Computed values

Crystal, Symmetry, System, Functional, Remark, Result
bare RuAl(110), -, "surface Ru atom (bonded to 6 Al and 4 Ru, and to Cl of the adsorbate; 0.2 Å above the adsorbate-free surface's top heavy atom; one of 4 alike) beside intact adsorbed MoCl5, coverage 1.00 per nm²", r²SCAN on r²SCAN+rVV10 geometries, "at best metastable, as a reacted form is lower", "ground-state Bader charge of Ru -1.39 e; net Bader charge of the core-ionized ruthenium atom, core-hole charge included -1.28 e; m_spin at the Ru site (ground state) 0.17 μB; spin moment on the ruthenium atom in the core-hole final state 0.01 μB"
bare Ru(0001) slab, -, "surface Ru atom (bonded to 9 Ru, and to N of the adsorbate; 0.1 Å above the adsorbate-free surface's top heavy atom) beside intact adsorbed NH3, coverage 0.99 per nm²", r²SCAN on r²SCAN+rVV10 geometries, -, "ground-state Bader charge of Ru 0.11 e; net Bader charge of the core-ionized ruthenium atom, core-hole charge included -0.18 e"
bare Mo(110) slab, -, "Ru atom (in C5H5Ru; bonded to 5 C, and to 4 Mo of the surface) of the adsorbed product of the step RuCp2 → Ru(C5H5)* + C5H5*, coverage 0.89 per nm²", r²SCAN on r²SCAN+rVV10 geometries, the product may have lower forms, "ground-state Bader charge of Ru -0.29 e; net Bader charge of the core-ionized ruthenium atom, core-hole charge included -0.51 e; gain in QTAIM electron population of the adsorbate due to the core hole (exaggerates the charge transfer) 1.13"
cubic nickel monoaluminide, No. 221, "Ru substituting for Al at the (110) antiphase boundary, with a shift of 1/2[1-11], after sliding sideways from the ideal structure", r²SCAN, -, "Q_Bader(Ru), site nearest the fault plane -1.28 e; nearest-neighbour distance of Ru at the site closest to the fault plane 2.511 angstrom; Bader charge on Ru in the bulk-like region far from the fault -0.87 e; shortest interatomic distance to Ru at a site far from the fault 2.561 angstrom; V_rel (far from the fault) 1.5 Å3"
an extra Ru atom in organosilicate glass (SiCOH) with CH2 as a quarter of its bridges, -, "charge 0, mean over cells' lowest sites", r²SCAN, the glass is a bond-switching model, Bader partial charge of ruthenium 0.06 e; spin moment of the whole cell (N↑ − N↓) 1.3 μB
single Ru atom on unsupported 1H-phase MoTe2 monolayer with one substitutional O at an upper-face Te site, -, where it lands from above, r²SCAN+rVV10, -, Bader partial charge of ruthenium 0.11 e; Hirshfeld spin moment of Ru 0.00 μB; spin moment of the whole cell (N↑ − N↓) 0 μB; r_min(Ru–O) 1.95 angstrom; r_min(Ru–Mo) 2.17 angstrom; r_min(Ru–Te) 2.59 angstrom